DFT results

At the RPBE//rev-vdW-DF2 level, HCOO adsorbed on Ru(10-15) precovered with 0.6 cymene per nm² (1.69 nm² cell, cymene: p-cymene) (remark: the same calculation in rev-vdW-DF2 missed its lab check on clean surfaces; the search may have missed a lower arrangement of the layer; the clean surface's cell may differ in width) shows a change in adsorbate binding energy from the clean surface (positive = weakened, negative = strengthened) of 0.17 eV.